Simulation summary

Formula & Space group & Case & Functional & Computed widest gap near the Fermi level [eV] & Computed gap between filled and empty levels [eV] \\
\hline
Ga$_{2}$Si$_{2}$O$_{7}$ & #14 & - & evGW@r2SCAN & 7.490 & 7.490 \\
Y2O2Te & I4/mmm & neutral H interstitial, 25-atom cell & r2SCAN & 2.010 & 0.000 \\